W(110), with half a layer of O in threefold hollows (2×1), C atom (in C6H14N; bonded to H, N and 2 C; C-N 1.50 Å, C-C 1.53 to 1.54 Å) of the adsorbed product of the step SiH3(NiPr2) → SiH3* + NiPr2*, coverage 0.88 per nm² by PBEsol ΔSCF on r2SCAN+rVV10 geometries (remark: not checked against measurements; the product may have lower forms) → core-level C 1s binding-energy shift (relative to C bonded to H, N and 2 C in gaseous SiH3(NiPr2), after adding the adsorbate-free surface's work function) -1.07 eV
rutile GeO$_{2}$ [P4$_{2}$/mnm], As–N complex (As$_\text{Ge}$–N$_\text{O}$), charge +1, spin 1/2, about Cs symmetry, nucleus: O with 1 As at 1.86 Å and 2 Ge at 1.93 Å, 2.63 Å from the atom with the most spin, mean of 2 alike by HSE06 → ¹⁷O A$_{iso}$ -6.77 MHz, ¹⁷O anisotropic HFCC A$_{aniso}$ (A∥ = A$_{iso}$ + 2A_aniso) -4.58 MHz, ¹⁷O quadrupolar coupling constant C$_{Q}$ 8.52 MHz, electric field gradient asymmetry parameter 0.53, integrated spin magnetization in the atom's Voronoi volume 0.023 electrons, PAW-sphere s spin population of the atom 0.001 electrons
O$_{3}$ on (2×2)-reconstructed GaAs(100) with one H per surface As dimer, coverage 0.78 per nm², intact by RPBE-D3//r2SCAN+rVV10 (remark: not checked against measurements; at best metastable, as a reacted form is lower in r2SCAN+rVV10; a bond of the surface opens) → adsorbate binding energy E$_{b}$ (more negative = stronger binding) -1.90 eV
bare β-Si3N4(10-10), etch step CCl4(g) → CCl3 (near the surface, with no covalent bond to it) + Cl (on 1 Si), with the surface's N-Si and N-Si parted (CCl4 breaking its C-Cl bond), 1.32 nm² cell by r2SCAN+rVV10 → vacuum-aligned HOMO level of the starting slab -5.13 eV, E$_{LUMO}$ (slab, before reaction, vs. vacuum) -3.27 eV
zinc-blende GaSb [F$\bar{4}$3m], Cr substituting for Ga (Cr$_\text{Ga}$), in its lowest form at each charge by r2SCAN (remark: not checked against measurements) → relaxation volume ΔV$_{rel}$ of the 0 charge state 1.7 Å³, minimum dE_f/dε over defect orientations for biaxial tensile strain in the (001) plane, charge state 0 -37 meV/%, largest (most positive or least negative) strain derivative of the formation energy among defect orientations, (001) biaxial tension, q = 0 9 meV/%, strain derivative of the defect formation energy for uniaxial stress along [110] (tensile strain positive), charge state 0, minimum over defect orientations -52 meV/%, maximum ∂E$_{form}$/∂ε over orientations, uniaxial tension along [110] with lateral relaxation, charge state 0 16 meV/%
amorphous Al2O3 on amorphous SiO2, O atom (bonded to 3 Si at 1.70 to 1.83 Å; 4.1 Å from the defect's centre; 2.0 Å into the amorphous SiO2 from the interface) at an O vacancy (charge +2; 3.1 Å into the amorphous SiO2 from the interface) in a stack by PBEsol ΔSCF on HSE06 geometries (remark: atoms' shifts narrowly missed their lab check; one small model of the interface; atoms move off their sites) → O 1s core-level shift (CLS) referenced to the same atom in the defect-free cell 2.40 eV, ΔE$_{B}$^initial(O 1s) vs. the same atom without the defect 2.64 eV, core-hole screening contribution to the O 1s shift with respect to the same atom in the absence of the defect -0.24 eV
HfZrO4 [Pc], W on Hf's site, polar orthorhombic phase, Hf and Zr in alternate (001) planes, charge -1, spin 3/2, about C1 symmetry, nucleus: Zr with 7 O at 2.05 to 2.29 Å, 3.42 Å from the atom with the most spin by HSE06 (remark: hardly checked against measurements for such a metal; the isotropic part is numerically unsure by about 3 MHz; the isotropic part lacks core polarization) → isotropic ⁹¹Zr HFCC -4.17 MHz
monoclinic (P21/c) ZrO2 with Eu on 12.5% of the cation sites and compensating vacancies on 3.12% of the O sites, stress-free, one quasi-random Zr28Eu4O62 cell by HSE06 (remark: not checked against measurements; 4f levels left out) → computed band gap E$_{g}$ (counting any defect levels) 5.17 eV
amorphous Al$_{2}$O$_{3}$ bearing 7.2 OH groups per square nanometer, F atom (in HF, which has no bond to the surface; bonded to H; donating an H bond to O) of reacted SF4 (split into F2OS (with O from the slab, with no bond to the surface), HF (with H from the slab, with no bond to the surface) and F (on Al)), coverage 0.90 per nm² by PBEsol ΔSCF on r2SCAN+rVV10 geometries (remark: not checked against measurements; one small patch, and a learned potential made the glass; the surface is metastable, as it has a lower form; other products may be lower) → F 1s core-electron binding-energy shift relative to molecular SF$_{4}$ in the gas phase, F bound to S, mean over 4 atoms -3.30 eV
ZnTe (F-43m) with Li replacing 1.56% of the Zn atoms (2.8×10²⁰ cm⁻³), periodic array of neutral dopants, at the undoped r2SCAN+rVV10 lattice, no spin-orbit coupling by r2SCAN (remark: not checked against measurements) → number of free holes contributed by each dopant atom 1
monoclinic HfO2 [P21/c], Nb on Hf's site next to a vacancy of O, charge -2, spin 1/2, on the O site with 4 Hf at a mean 2.20 Å, about C1 symmetry, nucleus: Hf with 6 O at 2.01 to 2.31 Å, 3.1 Å from the atom with the most spin by r2SCAN on HSE06 geometries → integrated spin magnetization in the atom's Voronoi volume -0.022 electrons
vanadium adatom on ruthenium (10$\bar{1}$0) by PBEsol → closest Ru separation at the energetically most favourable adsorption site 2.34 angstrom, perpendicular height over the clean surface's highest atom, in the most favorable site 1.26 angstrom, Bader charge in the ground-state adsorption site 0.83 e, Hirshfeld spin moment (absolute value) of the adsorbed atom at its global-minimum adsorption site 0.00 μB